With r2SCAN, we obtain for TiCoSi (P-62m) (remark: metallic, and in good metals electrons carry most of the heat) a κ_e at 300 K (Wiedemann–Franz, PBEsol) of 7.5 W m-1 K-1, a Pugh ratio (K/G) of 1.82, a longitudinal sound velocity of 7.37 km/s, a transverse speed of sound of 4.15 km/s, a mean sound velocity v_m of 4.62 km/s, a Debye temperature T_D of 587 K and a κ_min of 1.6 W m-1 K-1.

Calculations on LaMgSn (I4/mmm) with r2SCAN (remark: metallic, and in good metals electrons carry most of the heat) yield a Wiedemann–Franz estimate of κ_e at T = 300 K of 10 W m-1 K-1, a Pugh ratio (K/G) of 1.51, a longitudinal sound velocity of 4.31 km/s, a transverse speed of sound of 2.55 km/s, a mean sound velocity v_m of 2.83 km/s, a Debye temperature T_D of 274 K and a κ_min of 0.55 W m-1 K-1.

Calculations on Mo2Ta3 (#139) with r2SCAN (remark: metallic, and in good metals electrons carry most of the heat) yield a Wiedemann–Franz estimate of κ_e at T = 300 K of 73 W m-1 K-1, a Pugh ratio (K/G) of 3.65, a longitudinal sound velocity of 4.66 km/s, a transverse speed of sound of 2.09 km/s, a mean sound velocity v_m of 2.35 km/s, a Debye temperature T_D of 273 K and a κ_min of 0.75 W m-1 K-1.

Calculations on IrRuYSi2 (#119) with r2SCAN (remark: metallic, and in good metals electrons carry most of the heat) yield a Wiedemann–Franz estimate of κ_e at T = 300 K of 67 W m-1 K-1, a Pugh ratio (K/G) of 1.64, a longitudinal sound velocity of 6.00 km/s, a transverse speed of sound of 3.48 km/s, a mean sound velocity v_m of 3.86 km/s, a Debye temperature T_D of 452 K and a κ_min of 1.1 W m-1 K-1.

With r2SCAN, we obtain for Zn4Sc3Si2 (#189) (remark: metallic, and in good metals electrons carry most of the heat) a Wiedemann–Franz estimate of κ_e at T = 300 K of 20 W m-1 K-1, a Pugh ratio (K/G) of 1.31, a longitudinal sound velocity of 6.37 km/s, a transverse speed of sound of 3.91 km/s, a mean sound velocity v_m of 4.32 km/s, a Debye temperature T_D of 506 K and a κ_min of 1.2 W m-1 K-1.

Calculations on BaLaNi2As2 (P-3m1) with r2SCAN (remark: metallic, and in good metals electrons carry most of the heat) yield a Wiedemann–Franz estimate of κ_e at T = 300 K of 30 W m-1 K-1, a Pugh ratio (K/G) of 2.12, a longitudinal sound velocity of 4.44 km/s, a transverse speed of sound of 2.39 km/s, a mean sound velocity v_m of 2.66 km/s, a Debye temperature T_D of 282 K and a κ_min of 0.65 W m-1 K-1.

Calculations on ScRuPtSn (I-4m2) with r2SCAN (remark: metallic, and in good metals electrons carry most of the heat) yield a Wiedemann–Franz estimate of κ_e at T = 300 K of 62 W m-1 K-1, a Pugh ratio (K/G) of 2.08, a longitudinal sound velocity of 5.04 km/s, a transverse speed of sound of 2.73 km/s, a mean sound velocity v_m of 3.05 km/s, a Debye temperature T_D of 355 K and a κ_min of 0.89 W m-1 K-1.

Calculations on Al3RhY3Ge2 (#189) with r2SCAN (remark: metallic, and in good metals electrons carry most of the heat) yield a Wiedemann–Franz estimate of κ_e at T = 300 K of 17 W m-1 K-1, a Pugh ratio (K/G) of 1.37, a longitudinal sound velocity of 5.94 km/s, a transverse speed of sound of 3.62 km/s, a mean sound velocity v_m of 4.00 km/s, a Debye temperature T_D of 441 K and a κ_min of 1.0 W m-1 K-1.

Calculations on Zr3CN2 (#71) with r2SCAN (remark: metallic, and in good metals electrons carry most of the heat) yield a Wiedemann–Franz estimate of κ_e at T = 300 K of 52 W m-1 K-1, a Pugh ratio (K/G) of 1.45, a longitudinal sound velocity of 8.30 km/s, a transverse speed of sound of 4.98 km/s, a mean sound velocity v_m of 5.51 km/s, a Debye temperature T_D of 708 K and a κ_min of 1.9 W m-1 K-1.

Calculations on Zn2BaGe2 (#139) with r2SCAN (remark: metallic, and in good metals electrons carry most of the heat) yield a Wiedemann–Franz estimate of κ_e at T = 300 K of 18 W m-1 K-1, a Pugh ratio (K/G) of 1.51, a longitudinal sound velocity of 4.19 km/s, a transverse speed of sound of 2.49 km/s, a mean sound velocity v_m of 2.75 km/s, a Debye temperature T_D of 294 K and a κ_min of 0.66 W m-1 K-1.

With r2SCAN, we obtain for Y3C (R-3m) (remark: metallic, and in good metals electrons carry most of the heat) a Wiedemann–Franz estimate of κ_e at T = 300 K of 4.9 W m-1 K-1, a Pugh ratio (K/G) of 1.85, a longitudinal sound velocity of 4.50 km/s, a transverse speed of sound of 2.52 km/s, a mean sound velocity v_m of 2.81 km/s, a Debye temperature T_D of 282 K and a κ_min of 0.60 W m-1 K-1.

With r2SCAN, we obtain for GaRhTh (#189) (remark: metallic, and in good metals electrons carry most of the heat) a Wiedemann–Franz estimate of κ_e at T = 300 K of 15 W m-1 K-1, a Pugh ratio (K/G) of 3.09, a longitudinal sound velocity of 4.06 km/s, a transverse speed of sound of 1.93 km/s, a mean sound velocity v_m of 2.17 km/s, a Debye temperature T_D of 237 K and a κ_min of 0.59 W m-1 K-1.